Computed values

formula & case & functional & remark & net Ni GPC at 100 °C [atoms/nm²] & net Ni GPC at 200 °C [atoms/nm²] & net Ni GPC at 300 °C [atoms/nm²] \\
\hline
thermal ALD of nickel on Ni(111) from (η5-cyclopentadienyl)nitrosylnickel, then (CH3)2NNH2 & doses: 10 Pa for 2 s then 100 Pa for 10 s, with 5 s purges & a mean-field microkinetic model on RPBE//rev-vdW-DF2 (worse than guessing on published processes) & this model missed its lab check; the model has no sink for the precursor's carbon, so any that stays limits growth; no growth of Ni, with solid C favoured; that may be false, as this functional puts deposition too far uphill & 0.00 & 0.00 & 0.0050 \\